AlZnAsS in R3m, inner-shell 2p electrons of S atoms, reference: 2H-TaS2, in space group 194 by r2SCAN => core-level binding energy referenced to the VBM 161.76 eV, ΔBE 0.95 eV, initial-state core-level shift 0.30 eV, core-hole screening contribution to the binding energy shift 0.65 eV
YAg3S3 in R-3 by HSE06 => electronic contribution to the dielectric constant 6.82, n 2.61, birefringence 0.049, reflectance R (hν < E_g) 0.199, electronic polarisability 23.7 Å³ per formula unit
Co2(SeO3)F2 in Pnma by r2SCAN+U => mean onsite force constant of the cobalt atoms 179 N/m, mean onsite force constant of the selenium atoms 536 N/m, mean onsite force constant of the oxygen atoms 236 N/m, mean onsite force constant of the fluorine atoms 101 N/m
NbInO₄ in Pnc2 by r2SCAN => maximum longitudinal piezoelectric stress coefficient 2.09 C/m², maximum longitudinal piezoelectric strain coefficient 14.1 pC/N, maximum piezoelectric strain constant in shear 34.2 pC/N, absolute hydrostatic piezoelectric constant d_h 5.1 pC/N, maximum longitudinal piezoelectric voltage coefficient 65.1 mV m/N, highest thickness coupling coefficient k_t² 8.9 %